DFT results

Compound & Symmetry & Method & Result \\
\hline
KSc3In2Se6 & Cmcm & r2SCAN+rVV10 & density 4.82 g/cm³; energy above competing phases 22 meV/atom; cohesive energy 4.46 eV/atom \\
Pb2TiGeO6 & Fm-3m & r²SCAN & density 8.93 g/cm³; energy above competing phases 71 meV/atom; cohesive energy 5.15 eV/atom \\
Ba12SrO6(O2)7 & I4/mmm & r²SCAN & density 5.69 g/cm³; energy above competing phases 32 meV/atom; cohesive energy 4.83 eV/atom \\
rhombohedral Sr3P2H4 & R-3m & r2SCAN+rVV10 & density 3.07 g/cm³ \\
tetragonal SrIr8O20 & P-42_1m & r²SCAN & density 8.94 g/cm³; energy above competing phases 59 meV/atom; cohesive energy 4.96 eV/atom \\
rhombohedral KLa4In2N3 & R-3m & GGA-PBEsol & density 5.96 g/cm³; energy above competing phases 100 meV/atom; states at Fermi level 0.54 per eV per atom \\
triclinic Ag2BiCuAl4O12 & P-1 & r²SCAN & density 6.70 g/cm³; energy above competing phases 129 meV/atom; cohesive energy 4.84 eV/atom \\
Nb3Fe3Al2 & R-3m & r²SCAN & density 7.09 g/cm³; energy above competing phases 36 meV/atom; cohesive energy 5.28 eV/atom; states at Fermi level 0.83 per eV per atom \\